Simulation summary

HSE06 (relaxed in HSE06) predicts that interstitial F in amorphous Ga-Zn oxide (Ga:Zn = 2:1) (at a site where it rests at charge -1 as a fluoride ion, with F bonded to Zn at 1.98 Å, Ga at 2.21 Å, Ga at 2.24 Å, Fermi level at the conduction band minimum, against ½F2) (remark: a learned potential made the glass; not checked against measurements; one site in one model; includes a lasting rearrangement of the glass) has an E_f (q = -1) of -3.48 eV.
transition-state theory on r2SCAN+rVV10 gives the reaction BuSH → SBu* + H* (by S-H scission; BuSH = butanethiol) on clean (110) surface of tungsten (1.13 nm² cell, gas at 10 Pa) (remark: this method missed its lab check on sticking probabilities; an upper limit; no saddle was found) a log10 of the reactive uptake coefficient at 250 °C of 0.0.
scalar-relativistic CCSD(T) predicts that an isolated neutral Br–Lu atom pair (lowest electronic state found, relative to the separate atoms) (remark: not checked against measurements) has an interaction energy at a separation of 0.6 Å of 1555.1 eV, an interaction energy at a separation of 0.7 Å of 860.3 eV, an interaction energy at a separation of 0.8 Å of 509.8 eV, an interaction energy at a separation of 0.9 Å of 317.0 eV, an interaction energy at a separation of 1 Å of 201.2 eV and an interaction energy at a separation of 1.3 Å of 56.92 eV.
r2SCAN+rVV10 predicts that O3 adsorbed on hydroxylated bixbyite Y2O3(111) with 3.1 × 10¹⁴ bridging OH per cm² (coverage 0.52 per nm², intact) (remark: the gap nearly closes, so it's sensitive to the cell and method) has a shortest bond from adsorbate O to surface Y of 2.45 Å and a largest change in O-O bond length on adsorption of 0.133 Å.
optB88-vdW//rev-vdW-DF2 gives the reaction Ru(EtCp)(dmpd)* → Ru(CH3C(CH)CHC(CH2)CH3)(EtCp)* + H* on Ru(0001) precovered with 0.6 (EtCp) per nm² (1.59 nm² cell, dmpd: 2,4-dimethylpentadienyl) (remark: the same calculation in rev-vdW-DF2 missed its lab check on clean surfaces' barriers; any barrier to entering the layer is left out) a transition-state level on the energy profile, with the gas-phase reactant as zero of -0.80 eV.
TASK gives a Si dangling bond backed by two Si and one Ge near the interface of the HfO2/SiO2 stack on Si0.5Ge0.5(001) strained to Si (0.6 Å into the Si0.5Ge0.5 from interface 1, the upper (001) face of Si0.5Ge0.5 against SiO2) (remark: one site in one model; the same calculation in HSE06 failed its lab check on Si and SiC) an effective Hubbard correlation energy U of the defect at charge 0 of 0.62 eV.
r2SCAN predicts that sigma-5 (310)[001] symmetric tilt grain boundary in fcc Ir with Ti impurity (one solute atom per 0.94 nm²) (remark: only its sign was checked against measurements) has a Rice-Wang ΔW_sep per solute, most favorable free-surface site on either side of the fracture (< 0 embrittling) of -0.06 eV and a work of separation with solute minus that without, per area (solute at the most stable site of either fracture surface) of -0.01 J/m2.
transition-state theory on r2SCAN+rVV10 gives the reaction N-H* + Ru(EtCp)(NC4H4) → N-Ru(NC4H4)* + EtCpH (Ru(EtCp)(NC4H4) = (ethylcyclopentadienyl)(pyrrolyl)ruthenium) on a-Si3N4 surface bearing 4.3 NH2 groups and 4.3 NH groups per nm² (1.16 nm² cell, gas at 10 Pa) (remark: this method missed its lab check on sticking probabilities; a structure isn't fully relaxed; its edge-sharing tetrahedra may be unusually reactive; one patch of a glass that a learned potential made; the product can fall back, so it assumes a further step that takes 1 s; the slab has a lower form; with estimated vibrations) a log10 of the net rate per site in s⁻¹ at 150 °C, ignoring competing reactions of -24.8, a log10 of the net rate per site in s⁻¹ at 250 °C, ignoring competing reactions of -22.9, a log10 of the net rate per site in s⁻¹ at 350 °C, ignoring competing reactions of -21.4 and a log10 of the net rate per site in s⁻¹ at 450 °C, ignoring competing reactions of -18.5.
HSE06 on r2SCAN geometries gives an O vacancy holding one H (charge 0; as H on metal; the missing O was bonded to 1 In and 2 Zn; nearest metals Zn at 1.3 Å, Zn at 2.1 Å, In at 2.1 Å, Ga at 3.1 Å and Zn at 3.7 Å) in underdense amorphous InGaZnO4 of density 5.53 g/cm³ (remark: not checked against measurements; a learned potential made the glass; it may ionize in a larger cell; this form is never the stable one in HSE06) an RMS field spread σB of the whole In, Ga and H EPR hyperfine pattern about its center of gravity of 460.0 mT, a standard deviation σ of the entire In, Ga and H hyperfine pattern in ESR after removing the nucleus with the largest contribution of 31.1 mT and a normalized participation ratio of the spin density (~170-atom cell) of 0.037.
HISS predicts that H_O in a-InGaO (In:Ga = 1:1) (24 sampled sites that can trap electrons, Fermi level at the conduction band minimum) (remark: a learned potential made the glass; not checked against measurements) has a fraction of sites with thermodynamically stable charge state +1 of 92 % and a fraction of sites with thermodynamically stable charge state -1 of 8 %.
r2SCAN predicts that a Ga atom (neighbours O at 1.85, 1.87, 1.89, 2.05 and 2.06 Å; nearest metal Zn at 2.90 Å) in amorphous In-Ga-Zn oxide (In:Ga:Zn = 3:1:1) (defect-free, quenched sample 3) (remark: not checked against measurements; a learned potential made the glass) has a ΔEB(Ga 1s, initial state) with respect to the pristine-film Ga average of 0.07 eV.
r2SCAN+rVV10 predicts that wurtzite AlN with Gd on 33.3% of the cation sites ((0001) film at +3% biaxial strain, one quasi-random Al32Gd16N48 cell, single domain) (remark: not checked against measurements) has an e33 of 2.28 C/m2, an e31 of -0.59 C/m2, an e15 of -0.25 C/m2 and a substrate-clamped piezoelectric coefficient (e31,f) of -1.75 C/m2.
PBE0-D3(BJ)/SMD//B3LYP-D4 gives the aqueous cleavage of the Si-O bond of Si(OSiH3)2(CH3)-OSiH3 (a cluster model of a low-k organosilicate) by HF2⁻ (3 further explicit waters, etchant at 1 mol/L, associative path) (remark: this method missed its lab check; the change with temperature is unreliable) a log10 of the per-bond transition state theory rate in s⁻¹ at 80 °C in 1 M etchant of 0.5.
optB88-vdW//rev-vdW-DF2 predicts that AlBrI2 on Al-terminated Al3Ti(110) (remark: the same calculation in rev-vdW-DF2 missed its lab check) has an E_ads (negative if bound) of -2.32 eV and a formation energy w.r.t. Al(s) + HBr(g) + HI(g) + H2(g) of -5.37 eV.
rev-vdW-DF2 predicts that atomic C on the Si-terminated Mo3Si(110) surface (1.5 C atoms/nm², most stable site) has a largest atomic displacement in the host lattice of 0.09 Å and a lattice distortion energy of the host of 0.12 eV.
r2SCAN + Landauer transport predicts that the interface joining the (111) face of fcc iridium to the (110) face of CsCl-type RuAl (listed from the bottom up, matched at 15:8 surface cells, strained by up to 1.7%, close-packed rows parallel) (remark: this method missed its lab check on sharp joins of pure metals; an idealized interface; it has moments that may be an artifact) has an ASR (area-specific resistance) of 1.14 fΩ m², an average probability that an electron coming from the lower Ir is reflected of 69.6 %, a mean backscattering probability for electrons from the upper RuAl of 58.6 % and a G/A (Landauer) of 0.5634 ×10¹⁵ S/m².